Simulation summary

Compound & System & Theory & Remark & Result \\
\hline
model Ru native oxide: disordered RuO2 overlayer on Ru(0001), 3.8 OH per nm² & reaction aniline → NHPh* + H* (by N-H scission), 1.57 nm² periodic slab model & rev-vdW-DF2//r²SCAN+rVV10 & not checked against measurements; its electronic state is in doubt; one patch of a glass that a learned potential made & ΔE, separated reactants → adsorbed products, annealed surface -0.71 eV \\
bare Si(100) slab with p(2×2) buckled dimer rows & etch step Cl2(g) → 2 Cl (each on 1 Si) (Cl2 breaking its Cl-Cl bond), in-plane supercell area: 1.18 nm2 & RPBE//r²SCAN+rVV10 & not checked against measurements & ΔE_rxn (separated reactants → product) -4.48 eV; energy change of reaction from isolated reactants to product, best site found -4.45 eV \\